With r2SCAN with HSE06 band edges, we obtain for crystalline Zr3MoC4 on amorphous HfSiO4 (remark: a learned potential made the glass; doubtful) a Schottky barrier height for holes of 4.452 eV.
Calculations on a Ca3Zr/a-Al2O3 stack with r2SCAN with HSE06 band edges (remark: a learned potential made the glass; doubtful) yield a Schottky barrier height for holes of 4.95 eV.